Computed values

Formula & Space group & Method & Average Drude plasma frequency calculated with r2SCAN [eV] \\
\hline
Sb1 Te4 & R-3m, No. 166 & r2SCAN, from the Fermi surface & 7.47 \\